DFT results

[optB88-vdW//rev-vdW-DF2] elementary step Al(CH3)3* → Al(CH3)2* + CH3* over the Al termination of Al3Ti(110) in the presence of preadsorbed titanium (17.9 atoms/nm²), 1.4 nm² cell (remark: the same calculation in rev-vdW-DF2 missed its lab check on clean surfaces' barriers; the surface itself rearranges; the program warned about an electronic state; an adsorbed state may be short-lived; it may split as it lands; no saddle was found on the path): maximum energy along the proposed reaction path, relative to the adsorbed reactant = 0.10 eV
[one-shot HSE06 on r2SCAN+rVV10 orbitals and geometries] a free-standing (-111) film of 5 cation layers cut from monoclinic (P21/c) HfO2, with 1 HF taken up on each face per 44 Å² cell (remark: not checked against measurements; sensitive to the arrangement of H; the k-mesh can miss a band edge): mean ionization potential (IP) of the top and bottom surfaces = 7.68 eV, electron affinity averaged over both surfaces = 1.76 eV
[r²SCAN] wurtzite GaN (space group P63mc), Be on Ga's site next to a vacancy of Ga, in its lowest form at each charge (remark: the pair may not be bound; not checked against measurements): relaxation volume ΔV_rel of the -3 charge state, Fermi energy at the valence band edge = -3.0 Å³, relaxation volume ΔV_rel of the -3 charge state, Fermi energy at the conduction band edge = -20.2 Å³, change in formation energy per unit tensile biaxial strain in the (001) plane for charge state -3 with the Fermi level at the valence band maximum = 130 meV/%, strain sensitivity of the defect formation energy under [100] uniaxial tensile stress, signed minimum over orientations (q = -3, Fermi level at VBM) = 34 meV/%, maximum strain derivative of the defect formation energy over orientations, uniaxial tension along [100], charge state -3, Fermi level at the VBM = 57 meV/%
[r2SCAN ΔSCF on r2SCAN+rVV10 geometries] amorphous Si3N4 with 4.3 NH2 and 4.3 NH per nm², C atom (bonded to 3 H and N; C-N 1.45 Å; one of 7 alike) of intact adsorbed Zr(NMe2)4, coverage 0.86 per nm² (remark: not checked against measurements; one small patch, and a learned potential made the glass; the surface is metastable, as it has a lower form; partly dissociated, with a bond stretched by over 18%; a bond of the surface opens): carbon 1s core-level binding-energy shift relative to gas-phase TDMAZ C bonded to 3 H and N, averaged over 8 atoms = -0.76 eV, initial-state part of the C 1s shift (relative to C bonded to 3 H and N in gaseous Zr(NMe2)4, a mean over 8 such atoms) = 0.14 eV, final-state effect on the C 1s BE shift relative to C bonded to 3 H and N in gaseous Zr(NMe2)4, an average over 8 such atoms = -0.90 eV
[rev-vdW-DF2] single W adatom on monolayer h-BN under 3% of biaxial tension (remark: the same calculation in r2SCAN+rVV10 missed its lab check on metal adatoms; functionals disagree on its spin): E_b of the adatom relative to the free atom (negative = bound) = -0.520 eV
[r²SCAN] carbon (C) (space group Fd-3m), interstitial boron atom at a 90° Shockley partial dislocation, Burgers vector 1/6⟨112⟩, line along ⟨110⟩, glide plane (111), core structure: glide set, with the double-period reconstruction, one defect per 10.1 Å of line (remark: this method missed its lab check in Si): defect–dislocation binding energy at midgap E_F, q = 0 at the core and q = -1 in the bulk, positive for attraction = 7.00 eV, E_b to the dislocation (q = +1, E_b > 0 attractive) = 7.12 eV, E_b to the dislocation (q = 0, E_b > 0 attractive) = 7.25 eV, E_b to the dislocation (q = -1, E_b > 0 attractive) = 6.29 eV
[HSE] FeSi-type ruthenium monosilicide, point defect Ar_i, with the pure elements as reservoirs (remark: an unsure finite-size correction; a lower state may be missing; not checked against measurements): E_form (E_F at midgap) = 12.98 eV, equilibrium charge state for a mid-gap Fermi level = 0.00 e, formation energy at the VBM for charge state +2 = 12.41 eV, formation energy at the VBM for charge state +1 = 12.67 eV, formation energy at the VBM for charge state 0 = 12.98 eV
[rev-vdW-DF2//r2SCAN+rVV10] (001) face of fluorinated anatase TiO2 (terminal F: 4.7 per nm²) after 0.8 O per nm² were each replaced by 2 F atoms, reaction O(surface) + F2(g) → 2 F(surface) + 1/2 O2(g), 1.28 nm² cell (remark: not checked against measurements; a rebuilt layer, which a real surface needn't reach): mean energy of reaction for building up this coverage from zero = -4.29 eV